First-principles data

r2SCAN molecular dynamics run on rearranged NH2/NH-functionalized a-Si3N4 surface, one impact of a neutral 25 eV Ne atom, normally incident, aimed 1.12 Å from N at depth 4.2 Å and 0.41 Å from Si at depth 5.2 Å, substrate temperature 0 K, depths relative to the highest substrate atom, negative above it (remark: one trajectory, not a mean; a learned potential made the glass) finished: kinetic energy of the slab (at 0.8 fs) = 0.00 eV, kinetic energy of the slab (at 5 fs) = 0.00 eV, kinetic energy of the slab (at 9.3 fs) = 0.00 eV, kinetic energy of the slab (at 13.5 fs) = 0.01 eV, kinetic energy of the slab (at 17.7 fs) = 0.01 eV, kinetic energy of the slab (at 21.9 fs) = 0.02 eV
r2SCAN molecular dynamics run on α-cristobalite SiO2(101), 2.4 nm⁻² OSiMe3 + 2.4 nm⁻² OH, one impact of a neutral 25 eV Ar atom, incident along the normal, on a line that passes 1.79 Å from H 0.4 Å above the top and 1.19 Å from H 0.1 Å below the top, slab at 0 K, depths below the host's highest atom, negative above it (remark: the total energy wasn't well conserved; one trajectory, not a mean) finished: kinetic energy of the slab (at 368.7 fs) = 6.45 eV, kinetic energy of the slab (at 409.2 fs) = 5.02 eV
r2SCAN molecular dynamics run on F-terminated Si(100)-(2×1) (one F per dimer atom), one impact of a neutral 50 eV Ar atom, normal incidence, aimed 0.1 Å from the highest Si atom, on a line passing 0.59 Å from an F 1.5 Å above the top and 0.10 Å from an Si at the top, slab at 0 K, depths below the host's highest atom, negative above it (remark: one trajectory, not a mean) finished: kinetic energy of the slab (at 25.8 fs) = 30.11 eV, kinetic energy of the slab (at 34.4 fs) = 31.86 eV, kinetic energy of the slab (at 73.3 fs) = 30.44 eV, kinetic energy of the slab (at 114.2 fs) = 14.24 eV, kinetic energy of the slab (at 149.9 fs) = 11.16 eV, kinetic energy of the slab (at 203.9 fs) = 14.07 eV